DFT results

With r²SCAN, we obtain for a random alloy of Ti2AlC0.25N0.75 (P63/mmc) a formation energy of -1.17 eV/atom.

With r²SCAN, we obtain for a random alloy of Ni3Pt0.5Al0.5 (Pm-3m) a formation energy of -0.22 eV/atom.

With r²SCAN+rVV10, we obtain for cobalt tantalum selenide (CoTa2Se6) (P-1) a formation energy of -0.70 eV/atom.

Calculations on silver chromium fluoride (AgCrF6) (P-1) with r²SCAN+U+rVV10 yield a formation energy of -2.15 eV/atom.